Calculated properties

DFT (r2SCAN) gives K<sub>2</sub>AgAuTe<sub>2</sub> (P-6m2) a unit-cell edge length a of 4.748 angstrom, a c of 9.709 angstrom, a mass density of 5.591 g/cm3 and a mean distance to the closest neighbouring atom of 3.048 angstrom.